Calculated properties

Si(OEt)4 adsorbed on bare GaN(10-10) (coverage 0.55 per nm², intact) was studied in rev-vdW-DF2//r2SCAN+rVV10 (remark: not checked against measurements; partly dissociated, with a bond stretched by over 18%), where its adsorption energy (negative if bound) equals -3.10 eV.
Ge at the Rh(111)/β-Si3N4(0001) coincidence interface (one solute atom per 1.56 nm², matched at 25:3 surface cells, rotated by 30°, Si3N4 strained by 2% and 2%) was studied in DFT (PBEsol) (remark: not checked against measurements; an idealized interface, with no sites tried inside the Si3N4), where its segregation energy from a substitutional site in bulk Rh (negative if bound) (most stable site) equals -0.92 eV.
Within DFT (r2SCAN), an O atom (bonded to 2 In and 2 Zn; 3.82 Å from the defect) at an O vacancy with one H 2.0 Å away (charge -1; as H on metal; the missing O was bonded to 3 In and 1 Zn; the metals nearest to the vacant site are Zn at 1.5 Å, In at 2.0 Å, In at 2.3 Å, In at 2.8 Å and In at 3.0 Å) in amorphous In-Zn oxide (In:Zn = 1:1) (remark: such values missed their lab check; a learned potential made the glass; it may ionize in a larger cell; metals trap two of the electrons, and in HSE06 such forms are almost never as stable as charge +1) is found to have a quadrupole coupling C_Q of ¹⁷O of -3.47 MHz and a field-gradient asymmetry η of 0.48.
Within RPBE ΔSCF on r2SCAN+rVV10 geometries, a Cl atom (bonded to Si; one of 2 alike) of intact adsorbed SiMeCl3 on (2×2)-O/Ru(0001) (0.25 ML, hcp hollow) (coverage 0.99 per nm²) (remark: not checked against measurements; at best metastable, as a reacted form is lower; the hole is probably overscreened in this small cell; a charge-transfer final state, so the main line may lie higher) is found to have a core-level Cl 2p3/2 binding-energy shift (relative to Cl bonded to Si in gaseous SiMeCl3, after adding the adsorbate-free surface's work function) of -0.73 eV.
an additional S atom in a-TiN (in one cell, at the highest saddle of the easiest endless path, with nearby atoms N 1.66, Ti 2.29, Ti 2.35, Ti 2.47, Ti 2.82 Å away) was studied in DFT (r2SCAN) (remark: a learned potential made the glass), where its Bader charge of S equals -0.24 e, its rough partial volume of S equals 16.8 Å³ and its largest displacement of a host atom (one of Ti) equals 0.98 Å.
the gas-phase dissociative electron attachment e⁻ + Hnacnac → CH3NC(CH3)CHCCH3⁻ + NHMe (parent molecule: N,N'-dimethyl-2,4-pentanediimine (enamine)) was studied in CCSD(T)//ωB97X-D3(BJ) (remark: not checked against measurements), where its thermochemical threshold energy at 0 K equals 3.13 eV.
Within HISS, Os on Ga's site in zinc-blende GaP (space group F-43m) (net spin 0 μB at charge +1 and 1 μB at charge 0) (remark: such values missed their lab check) is found to have a relaxation energy (charge +1, from the geometry of charge 0) of 0.21 eV, a Huang Rhys factor (charge +1, from the geometry of charge 0) of 11, an effective phonon energy (charge +1, along the +1/0 configuration coordinate) of 19 meV, a relaxation energy (charge 0, from the geometry of charge +1) of 0.22 eV, a Huang Rhys factor (charge 0, from the geometry of charge +1) of 10 and an effective phonon energy (charge 0, along the +1/0 configuration coordinate) of 19 meV.
Within HSE06 on r2SCAN geometries, a Ga atom (bonded to 4 O; 3.00 Å from the defect) at interstitial H (charge +1; as a hydroxyl; nearest metals Ga at 2.3 Å, Ga at 2.5 Å, In at 2.5 Å, Ga at 2.6 Å and Ga at 3.0 Å) in amorphous In-Ga-O with In:Ga = 1:5 (remark: such values missed their lab check; a learned potential made the glass) is found to have a quadrupole coupling C_Q of ⁷¹Ga of 17.9 MHz.
A Si atom (bonded to 4 O at 1.58 to 1.84 Å; 3.2 Å from the defect's centre; 5.9 Å into the amorphous SiO2 from the other interface) at an O vacancy (charge +2; 4.6 Å into the amorphous SiO2 from the interface) in a stack of SiO2 on (1-100) 4H-SiC was studied in PBEsol ΔSCF on HSE06 geometries (remark: atoms' shifts narrowly missed their lab check; one small model of the interface; atoms move off their sites; a final state kept from drawing electrons into an empty level; the frozen core made Si's shifts 12% too large in test molecules), where its final-state (screening) part of the Si 2p shift (relative to the same atom without the defect) equals -0.03 eV.
A scandium dopant on a germanium site (ScGe) in rutile germanium dioxide (charge 0, spin 1/2, about Cs symmetry, nucleus: O with 3 Ge at 1.89 to 1.91 Å, 2.61 Å from the atom with the most spin, mean of 2 alike) was studied in PBEsol on HSE06 geometries, where its isotropic ¹⁷O hyperfine coupling a equals -2.40 MHz, its axial ¹⁷O hyperfine coupling b (A∥ = a + 2b) equals -6.80 MHz, its quadrupole coupling eQVzz/h of ¹⁷O equals 7.01 MHz and its net spin on the atom (in its Voronoi cell) equals 0.041 electrons.
Within HISS, interstitial-type H defect near the boundary of non-crystalline Al2O3 on non-crystalline Si3N4 (0.5 Å into the amorphous Al2O3 from interface 2, bonded to 1 O at charge +1, bonded to 2 Al at charge -1) (remark: one site in one model; its depth differs with its charge; the same calculation in HSE06 missed its lab check) is found to have a transition level above valence band of amorphous Si3N4 (+1/-1) of 2.27 eV.
Within r2SCAN+rVV10, monoclinic (P21/c) ZrO2 with Al on 6.25% of the cation sites and Cl on 3.12% of the anion sites (stress-free, one quasi-random Zr30Al2O62Cl2 cell) is found to have a monoclinic angle of 98.8 degrees and a volume per cation site of 35.45 Å³.
Within HSE06 ΔSCF on r2SCAN+rVV10 geometries, a surface F atom (bonded to Si, and to Al of the adsorbate; level with the adsorbate-free surface's top heavy atom) beside intact adsorbed AlMe3 on β-Si3N4(0001) surface with 6.0 F and 6.0 NH per nm² (coverage 0.67 per nm²) (remark: its lab check passed, but had no case like this; at best metastable, as a reacted form is lower) is found to have a core-level F 1s binding energy (from the vacuum level of the adsorbate-free surface, calibrated to one measured line) of 692.55 eV.
Within DFT (r2SCAN), an O atom (bonded to 3 In and 1 Zn; 2.92 Å from the defect) at interstitial H (charge +1; as a hydroxyl; nearest metals Zn at 2.4 Å, In at 2.5 Å, In at 2.6 Å, In at 2.7 Å and Zn at 2.8 Å) in amorphous In-Zn-O with In:Zn = 2:1 (remark: not checked against measurements; a learned potential made the glass; without the cell's charged background, about 0.2 eV higher per unit of positive charge; with the core hole its sign may differ) is found to have an initial-state O 1s binding-energy shift (relative to its element's mean in the defect-free film) of 0.10 eV and an initial-state O 1s binding-energy shift (relative to the same atom without the defect) of 0.10 eV.
Within r2SCAN+rVV10//rev-vdW-DF2, atomic H on Cp-precovered Mo(321) (2.4 Cp/nm²) (1.67 nm² cell) (remark: the same calculation in rev-vdW-DF2 missed its lab check on clean surfaces; the layer has a lower arrangement that the search missed; the clean surface's cell may differ in width) is found to have a change in adsorption energy from the clean surface (positive if weaker) of 0.10 eV.
Within DFT (r2SCAN), a Ga atom (neighbours O at 1.86, 1.93, 1.95 and 2.04 Å; H at 1.64 Å; nearest metal Ga at 3.09 Å; 1.64 Å from the defect) at an O vacancy holding one H (charge -1; as H on metal; the missing O was bonded to 3 Ga; nearest metals Ga at 2.0 Å, Ga at 2.0 Å, Ga at 2.6 Å, Ga at 2.7 Å and Ga at 3.0 Å) in amorphous Ga2O3 (a-Ga2O3) (remark: not checked against measurements; a learned potential made the glass; metals trap two of the electrons; without the cell's charged background, about 0.2 eV higher per unit of positive charge; with the core hole its sign may differ) is found to have an initial-state Ga 1s binding-energy shift (relative to its element's mean in the defect-free film) of -0.19 eV and an initial-state Ga 1s binding-energy shift (relative to the same atom without the defect) of -0.18 eV.
Within r2SCAN ΔSCF on HSE06 geometries, a Ga atom (bonded to 4 O at 1.85 to 1.92 Å; 4.8 Å from the defect's centre; 1.2 Å into the amorphous In3GaZn2O8 from the interface) at an O vacancy with added H (charge +3; 1.2 Å into the amorphous In3GaZn2O8 from the interface) in a stack of amorphous Al2O3 on an amorphous In3GaZn2O8 substrate (remark: atoms' shifts narrowly missed their lab check; one small model of the interface; includes a wider rearrangement of the stack; atoms move off their sites; the passivant doesn't stay bonded at the defect) is found to have a core-level Ga 2p binding-energy shift (relative to the same atom without the defect) of 0.27 eV.
Within one-shot HSE06 on r2SCAN+rVV10 orbitals and geometries, the 6-cation-layer unsupported (101) slab of anatase TiO2 (space group I41/amd) (2×1 cell, bare, doped with 1 Al for Ti and 1 interstitial H per 39 Å² cell, dopants in the outermost cation layer) (remark: the same calculation in r2SCAN+rVV10 missed its lab check) is found to have a segregation energy from the film's middle (negative if favorable) of -0.469 eV per Al.
polar orthorhombic HfO2 with Ce substituting for 12.5% of the cations ((001) film at +2% biaxial strain, one quasi-random Hf28Ce4O64 cell, uniform polarization reversal through the tetragonal structure) was studied in DFT (r2SCAN) (remark: not checked against measurements; the tetragonal structure is distorted), where its energy of the reversed state relative to the start, with the dopants left in place equals 3.0 meV per formula unit and its spontaneous polarization (half the charge switched along c) equals 38.8 μC/cm².
An O atom (bonded to 3 In and 2 Zn; 3.55 Å from the defect) at interstitial H (charge +1; as a hydroxyl; nearest metals In at 2.3 Å, In at 2.5 Å, In at 2.6 Å, Zn at 2.7 Å and In at 2.8 Å) in amorphous 3:2:1 indium-gallium-zinc oxide was studied in HSE06 on r2SCAN geometries (remark: such values missed their lab check; a learned potential made the glass; the sign means little, as η is near 1), where its quadrupole coupling C_Q of ¹⁷O equals 1.16 MHz.
H absorbed interstitially just beneath the Ti5Si3(0001) surface with Si/Ti termination (the most weakly bound atom of an adsorbed layer of 10.4 H atoms/nm² (5 per cell), with the others left on the surface, most stable site up to 2.15 Å deep) was studied in RPBE on rescaled rev-vdW-DF2 geometries (remark: the same calculation in rev-vdW-DF2 missed its lab check on pure metals), where its energy relative to H on the surface equals -0.36 eV.
an O vacancy with 2 N in place of 2 O beside it near the interface of amorphous SiO2 on amorphous InGaZnO4 (1.6 Å into the amorphous SiO2 from interface 1) was studied in HISS (remark: one site in one model; shallow levels aren't counted; includes a wider rearrangement of the stack; a more oxidized form may be more stable), where its stable charge with the Fermi level at the VBM of amorphous InGaZnO4 equals 6 e and its stable charge with the Fermi level at the CBM of amorphous InGaZnO4 equals 0.00 e.
Within HISS, the lithium–nitrogen complex (LiZn–NO) in IGZO (InGaZnO4) (space group P2/m, No. 10) (with its cations ordered, on the O site with 2 Ga + 2 Zn neighbours at a mean 2.03 Å, net spin 1 μB at charge +3 and 2 μB at charge +2, in a metastable form at charge +3) (remark: it has rearranged away from the named sites; one charge is never the lowest (negative U); such values missed their lab check) is found to have a vertical emission energy if radiative (electron capture at charge +3) of 1.97 eV and a vertical photoionization energy (hole release from charge +3) of 2.08 eV.
a silicon dangling bond backed by two Si and one O near the interface of SiO2 on Si0.75Ge0.25(001) biaxially strained to Si (0.7 Å into the Si0.75Ge0.25 from interface 2, total charge +1, reaction: Si-H → bare Si + H on a nearby anion) was studied in HISS (remark: one path at one site in one model; the same calculation in HSE06 missed its lab check), where its energy of the transition state relative to the neutral passivated site alone and a hole at the valence edge of Si0.75Ge0.25 equals 1.99 eV and its energy of the final state relative to the neutral passivated site alone and a hole at the valence edge of Si0.75Ge0.25 equals 1.87 eV.